DyNiB4 (I4/mmm): calculated and measured properties

Lattice constant a
- calculated, PBE: 7.526 Å
- expt.: 7.536 Å (298 K)

Lattice constant c
- calculated, PBE: 8.509 Å
- expt.: 8.522 Å (298 K)